Cu diffusion in bulk hcp Ru by PBEsol (remark: the same calculation in r2SCAN missed its lab check) → activation energy of diffusion, Ea, with any defect formation energy included 5.02 eV
Ta(NMe2)5 adsorbed on dried amorphous SiO2, with strained, exposed Si and 1.4 free OH per nm², coverage 0.69 × 10¹⁴ cm⁻², molecular state by ωB97M-V//r2SCAN+rVV10 (remark: the same calculation in r2SCAN+rVV10 missed its lab check; one small patch, and a learned potential made the glass; the surface is metastable, as it has a lower form; at best metastable, as a reacted form is lower in r2SCAN+rVV10) → adsorption energy (negative if bound) -1.95 eV
silicon–chlorine bond scission in SiCl3-Cl on reaction with HF2⁻ under aqueous conditions, explicit solvation by 3 further H2O, 1 mol dm⁻³ etchant, by an associative mechanism by ωB97M-V/SMD//B3LYP-D4 (remark: this method missed its lab check) → overall free-energy barrier ΔG‡ (25 °C, largest climb from the reactants or any earlier minimum) 41.6 kJ/mol, log10 of the reaction rate per bond in 1/s from the Eyring equation at 25 °C with 1 M etchant 5.5, decimal logarithm of the second-order Eyring rate coefficient per bond in dm³ mol⁻¹ s⁻¹ at 25 °C and infinite dilution 5.5
O interstitial near the interfaces of HfO2 on SiO2 on Si(001), 0.8 Å into the Si from interface 1, the upper (001) face of Si against SiO2, bonded to 2 Si at charge 0 by HISS (remark: one site in one model; shallow levels aren't counted) → stable charge q for EV ≤ EF ≤ EC of Si 0.00 e
wurtzite GaN with Lu on 8.33% of the cation sites, (0001) film at -3% biaxial strain, one quasi-random Ga44Lu4N48 cell, single domain by LDA (remark: the same calculation in r2SCAN+rVV10 missed its lab check) → out-of-plane d33,f of a substrate-clamped film 1.23 pm/V
NiAl thermal ALD recipe (pulse 1: Ni(Me-amd)2, pulse 2: Al(C2H5)3, starting surface: Al/Ni-terminated NiAl(110)), doses: 10 Pa for 2 s then 100 Pa for 10 s, with 5 s purges, Me-amd: N,N'-dimethylacetamidinate by a mean-field microkinetic model on RPBE//rev-vdW-DF2 (worse than guessing on published processes) (remark: this model missed its lab check; growth from the precursor alone may be false; the precursor already loosens a ligand as it lands; the model has no sink for the precursor's carbon, so any that stays limits growth; unlimited, CVD-like growth from an endless supply of gas, off the film's composition, with solid C favoured; not yet steady) → net number of Al atoms deposited per unit area per cycle at 200 °C 0.00 atoms/nm², net number of Ni atoms deposited per unit area per cycle at 200 °C 0.66 atoms/nm²
amorphous InGaZnO4, Ga atom (bonded to 4 O; 2.92 Å from the defect) at interstitial H (charge +1; as a hydroxyl; nearest metals Ga at 2.3 Å, Ga at 2.4 Å, Zn at 2.6 Å, Zn at 2.6 Å and Ga at 2.9 Å) by r2SCAN (remark: such values missed their lab check; a learned potential made the glass) → ⁷¹Ga quadrupolar coupling constant C_Q 15.1 MHz, asymmetry parameter η of the electric field gradient tensor 0.62
OSG (SiCOH) with one methyl group per Si atom (modeled as Si22C22O33H66), one HF molecule, at the bottleneck of one simulation cell, centered 1.2 Å from the nearest atom of the unperturbed glass, shortest guest–host contact H···O 1.58 Å by transition-state theory on r2SCAN+rVV10 (remark: not checked against measurements; the glass is a bond-switching model; one of the path's saddles is unconfirmed, so the barrier may be too low; a lower path may be missing; uncertain by an order of magnitude or more; a real film may be far more permeable) → log10(P in mol/m/s/Pa) for the given cell, dilute-gas regime, 200 °C -13.1, log10(P in mol/m/s/Pa) for the given cell, dilute-gas regime, 400 °C -13.7
NH2/NH-terminated amorphous Si3N4 (4.3 NH2/nm², 4.3 NH/nm²), reaction [C2H3O2]* + MoO2Br2 → Br* + [C2H3O2]MoO2Br at a full inhibitor layer of acetic acid (bound by AcOH + NH2* → C2H3O2* + NH3; 4.3 per nm²), less one molecule per cell,, surface cell area 1.16 nm² by HSE06-D3(BJ)//r2SCAN+rVV10 (remark: not checked against measurements; from a constrained structure, not a true saddle; its edge-sharing tetrahedra may be unusually reactive; one patch of a glass that a learned potential made; the slab has a lower form) → apparent activation energy relative to the separated reactants 0.63 eV, transition-state energy relative to the adsorbed state 2.13 eV
half-monolayer (2×1) phase of O in triply coordinated sites on Mo(110), Si atom (in C3H9Si; bonded to 3 C, and to O of the surface) of reacted SiMe3(OEt) (split into C3H9Si (on O) and C2H5O (on Mo)), 0.89 nm⁻² coverage by RPBE ΔSCF on r2SCAN+rVV10 geometries (remark: its lab check passed, but had no case like this; other products may be lower) → Si 2p3/2 binding energy (referenced to the Fermi level, calibrated to one measured line) 101.12 eV
the reaction OH* → H* + O* on Al-terminated Al3Ta(110) by RPBE//rev-vdW-DF2 (remark: not checked against measurements) → reaction energy for separately adsorbed reactants and products 0.16 eV
AlCTa2 (space group P6_3/mmc, no. 194), Co incorporated on the Ta sublattice by optB86b-vdW on r2SCAN geometries (remark: not checked against measurements) → E_sol(Co), μ_Co = E_bulk(Co), μ_Ta = E_bulk(Ta) 2.14 eV
gas-phase reaction AlFI2 → AlFI + I by a collision-limit estimate on r2SCAN-D4//PBE0-D3(BJ) with Lindemann falloff (remark: not checked against measurements) → log10 of the upper limit to the rate constant in s⁻¹ at 300 °C in 100 Pa of N2 -15.8
diamond cubic elemental silicon, lattice vacancy complexed with the F interstitial, charge 0, spin 1/2, about Cs symmetry, nucleus: Si with 4 Si at 2.36 Å, 5.85 Å from the atom with the most spin, mean of 2 alike by DD-PBE0 on HSE06 geometries (remark: the isotropic part lacks core polarization) → A_iso(²⁹Si) -17.4 MHz, ²⁹Si anisotropic hyperfine parameter b (with A∥ = a + 2b) -2.14 MHz
anatase-phase TiO2 with 1 Mg substituted for Ti and 1 O atom removed in a cell of 8 formula units, energetically most favorable arrangement found, no external stress, Cm space group, axes of the anatase parent cell with a ≤ b by r2SCAN+rVV10 (remark: not checked against measurements; the anatase cell is probably only metastable; an anion lies between two sites, so this means little; includes local shifts around the defects) → site-averaged Ti polar displacement δa 0.000 Å, b component of the average Ti polar displacement 0.019 Å, average c-axis polar displacement of titanium atoms 0.003 Å
amorphous Al3O3N, reaction Al-N + H2O → Al-OH + H-N of one molecule with one Al-N bond, at one 1.82 Å bond picked as typical, with the attacked Al bonded to 2 O and 2 N, and the leaving N to 4 Al at angles of 106°, 115° and 127° to the bond by PBE0-D3(BJ) on r2SCAN+rVV10 geometries (remark: barely checked against measurements; a learned potential made the glass; other bonds change too; probably about 0.2 eV too low, to judge by coupled cluster on molecules; the search is unsure in glasses with a metal; the attacked bond doesn't fully break) → barrier height ΔE‡ relative to the infinitely separated molecule and glass 1.83 eV
Al/Ir-terminated IrAl(110) with adsorbed IrHF5 by optB88-vdW//rev-vdW-DF2 (remark: the same calculation in rev-vdW-DF2 missed its lab check; some starts fell apart, so it may be short-lived) → formation energy (reference species: Ir(s), HF(g), H2(g)) 0.00 eV
wurtzite gallium(III) nitride (space group P6_3mc, no. 186), Mn incorporated on the Ga sublattice, neutral defect with 4 unpaired electrons, concentration 1 × 10²⁰ cm⁻³ by HSE06 (partly with r2SCAN force constants) + T-matrix and Boltzmann transport (remark: the same calculation in r2SCAN missed its lab check; leaves out scattering by the defect's spin or reorientation; from a small supercell, whose images affect the defect strongly) → defect contribution to the mean phonon scattering rate at 1 THz 0.71 ns⁻¹, defect contribution to the mean phonon scattering rate at 1.5 THz 4.2 ns⁻¹, defect contribution to the mean phonon scattering rate at 2 THz 17 ns⁻¹, defect contribution to the mean phonon scattering rate at 3 THz 79 ns⁻¹, defect contribution to the mean phonon scattering rate at 4 THz 75 ns⁻¹, defect contribution to the mean phonon scattering rate at 6 THz 32 ns⁻¹
amorphous indium gallium zinc oxide with an atomic ratio of In:Ga:Zn = 1:3:2, Zn atom (bonded to 4 O; 2.92 Å from the defect) at interstitial H (charge -1; as H on metal; nearest metals In at 1.8 Å, Ga at 2.7 Å, Ga at 2.7 Å, Zn at 2.8 Å and Zn at 2.9 Å) by r2SCAN (remark: not checked against measurements; a learned potential made the glass; usually not the lowest form at this charge; without the cell's charged background, about 0.2 eV higher per unit of positive charge; with the core hole its sign may differ) → initial-state Zn 1s binding energy relative to the average for zinc in the defect-free film 0.21 eV, defect-induced initial-state shift in the Zn 1s binding energy of the same atom 0.06 eV
aqueous half-reaction [Fe(NH2OH)(H2O)5]³⁺ + e⁻ ⇌ [Fe(NH2OH)(H2O)5]²⁺, ligand, in any protonation state: hydroxylamine by PBE0-D3(BJ)/SMD//B3LYP-D4 with 12 explicit outer waters (remark: the method's mean absolute error on like measurements is 0.19 V) → standard redox potential (vs. SHE) 0.85 V
AlN(10-10), with one F on each top Al and one H on each top N, after replacing 2.2 N per nm² by 3 F each, reaction N(surface) + 3 HF(g) → 3 F(surface) + NH3(g), 0.93 nm² cell by rev-vdW-DF2//r2SCAN+rVV10 (remark: not checked against measurements; a rebuilt layer, which a real surface needn't reach) → average reaction energy from zero to this coverage -2.23 eV, average ΔE of reaction over the coverage range from 1.1 per nm² to the present coverage -2.36 eV
phosphorus–cesium neutral-atom pair in isolation, lowest-energy electronic state found by scalar-relativistic r2SCAN → energy of the highest occupied orbital at an internuclear distance of 1.2 Å -4.22 eV, energy of the highest occupied orbital at an internuclear distance of 1.3 Å -4.27 eV, energy of the highest occupied orbital at an internuclear distance of 1.4 Å -4.31 eV, energy of the highest occupied orbital at an internuclear distance of 1.5 Å -4.33 eV, energy of the highest occupied orbital at an internuclear distance of 1.6 Å -4.32 eV, energy of the highest occupied orbital at an internuclear distance of 1.8 Å -4.22 eV
vapor-phase SiH2 insertion into a bond of PtCl2(CO)2 producing Pt(SiH2Cl)Cl(CO)2 by ωB97X-D3(BJ) → Pt–Cl distance in the product (broken bond) 3.71 Å, Mayer bond order between the formerly bonded Pt and Cl atoms in the product 0.00, new Pt–Si bond length in the product 2.35 Å, Pt-Si Mayer BO (bond formed, product) 0.85, new Si–Cl bond length in the product 2.08 Å, Si-Cl Mayer BO (bond formed, product) 1.07
gaseous TaMe2, name: dimethyltantalum by ωB97M-V//ωB97X-D3(BJ) (remark: not checked against measurements) → vertical ionization energy 6.80 eV, AIE 6.65 eV, EA (vertical) 0.33 eV
isolated slab with 6 metal-atom layers built from bulk P42/nmc HfO2 in the (100) orientation, indices in the a, b, c = 3.6, 3.6, 5.2 Å setting, adsorbate-free by r2SCAN+rVV10 (remark: this method missed its lab check; the film left that phase as it relaxed, and what it became depends on the search) → expansion (+) or contraction (−) of the 1–2 cation layer spacing relative to bulk (numbering starts at the outermost layer, both faces averaged) -35.5 %, expansion (+) or contraction (−) of the 2–3 cation layer spacing relative to bulk (numbering starts at the outermost layer, both faces averaged) 40.2 %, expansion (+) or contraction (−) of the 3–4 cation layer spacing relative to bulk (numbering starts at the outermost layer, both faces averaged) -29.6 %
clean NiSi(010) (Pnma setting, b the shortest axis), surface Si atom (bonded to 4 Ni and Si, and to N of the adsorbate; 0.2 Å above the adsorbate-free surface's top heavy atom) beside intact adsorbed NH2, 0.89 nm⁻² coverage by r2SCAN ΔSCF on r2SCAN+rVV10 geometries (remark: its lab check passed, but had no case like this; the thin slab distorts; the surface is metastable, as it has a lower form) → Si 2p3/2 binding energy (referenced to the Fermi level, calibrated to one measured line) 99.62 eV, ΔBE(Si 2p3/2) vs. the substrate peak 0.05 eV, Si 2p3/2 CLS in the initial-state approximation, relative to the substrate peak -0.18 eV, final-state term of ΔEB(Si 2p3/2) relative to the substrate peak 0.23 eV
SiCl4 adsorbed on fluorinated hexagonal La2O3(0001), with 15.0 F per nm², coverage 0.83 × 10¹⁴ cm⁻², molecular state by HSE06-D3//r2SCAN+rVV10 (remark: not checked against measurements; one of several forms of this termination; the surface is metastable, as it has a lower form) → adsorption energy (negative if bound) -0.75 eV
CH2C(O)CHC(CH2)O surface species on ScSi(010) with Sc and Si in the topmost layer (axis lengths c < a < b) by rev-vdW-DF2 → Bader charge on the adsorbate (net) -1.94 e, Δφ on adsorption at 1.16 nm² per adsorbate 0.75 eV, highest harmonic wavenumber of the adsorbate 3118 cm-1
amorphous indium gallium zinc oxide with an atomic ratio of In:Ga:Zn = 2:2:1, Ga atom (bonded to 5 O at 1.88 to 1.98 Å), pristine structure from quench run 3 by r2SCAN (remark: such values missed their lab check; a learned potential made the glass) → ⁷¹Ga quadrupolar coupling constant C_Q -8.2 MHz, asymmetry parameter η of the electric field gradient tensor 0.76
polar orthorhombic ZrO2 with Ge substituting for 6.25% of the cations, epitaxially strained to the (111) plane of the polar phase at -1% biaxial strain, in its own lowest-energy orientation, single Zr30Ge2O64 SQS by r2SCAN+rVV10 → cell volume normalised by the number of cation sites 33.44 Å^3, average in-plane stress (positive = tensile, negative = compressive) -4.0 GPa
scandium–tellurium neutral-atom pair in isolation, lowest-lying state found, measured from the free-atom dissociation limit by scalar-relativistic MP2 (remark: not checked against measurements) → pair potential V(r) at r = 0.25 Å 11147.3 eV, pair potential V(r) at r = 0.3 Å 7226.5 eV, pair potential V(r) at r = 0.35 Å 4873.7 eV, pair potential V(r) at r = 0.4 Å 3424.7 eV, pair potential V(r) at r = 0.45 Å 2492.3 eV, pair potential V(r) at r = 0.5 Å 1863.2 eV
carborundum (space group P6_3mc, no. 186), Si vacancy at the C core of the Frank partial of vacancy type, 4H, 1/4[0001] Burgers vector, ⟨11-20⟩ line, (0001) fault, lowest core configuration found, one defect per 12.3 Å of dislocation line by HSE06 on r2SCAN geometries (remark: the same calculation in r2SCAN missed its lab check in Si; a neighbour fills the vacancy at the core or in the bulk) → binding energy to the dislocation (positive = attractive) for a mid-gap Fermi level, charge state 0 at the core and +1 in the bulk 3.29 eV, binding energy to the dislocation in charge state +2 (positive = attractive) 2.80 eV, binding energy to the dislocation in charge state +1 (positive = attractive) 2.95 eV, binding energy to the dislocation in charge state -1 (positive = attractive) 3.96 eV